Simulation summary

formula & symmetry & measured & functional & remark & formation enthalpy [eV/atom] \\
\hline
ZrAgAu & I4mm, No. 107 & - & PET-OMat-S (machine-learned potential) & - & -0.36 \\
beta-Y2NCl3 & C2/m & - & PBEsol & - & -2.24 \\
GaO & P63mc & - & WC & - & -1.10 \\
ordered Cd₀.₅Hg₀.₅O & R3̄m, No. 166 & - & r2SCAN & - & -0.85 \\
ordered In₀.₂₅Ga₀.₇₅As₀.₇₅Sb₀.₂₅ & Pm, No. 6 & - & PET-OMat-S (machine-learned potential) & - & -0.23 \\
Zn3Hg3Se2S4 & Cm & - & HSE06 & - & -0.58 \\
ScLa2Zn3 & P4/mmm & - & r2SCAN+SOC & doubtful: it includes the strain energy of another functional's geometry & -0.33 \\
Ba2IrO6 & Fm-3m & - & MACE-MPA-0 (machine-learned potential) & - & -1.73 \\
LuMo₂Si₂ & I4/mmm, No. 139 & - & r2SCAN & - & -0.48 \\
LuAgSeTe & R3̄m, No. 166 & - & PET-OMat-S (machine-learned potential) & - & -0.99 \\
ordered Ga₀.₅Al₀.₅P₀.₇₅As₀.₂₅ & P3m1, No. 156 & - & HSE06 & - & -0.60 \\
RuPdAl₂ & Fm3̄m, No. 225 & - & PBEsol & - & -0.81 \\
HfZrO & P3m1, No. 156 & - & PBEsol & - & -1.82 \\
chalcopyrite-type zinc germanium phosphide & - & formation enthalpy = -96.7 kJ/mol, or -0.251 eV/atom & LDA & - & -0.23 \\
PbCdSn2TeSe3 & Pmmm & - & PET-MAD-S 1.6 (machine-learned potential) & - & -0.48 \\
Hf₃Ir₆Zn₂Ga & Immm, No. 71 & - & r2SCAN & - & -0.81 \\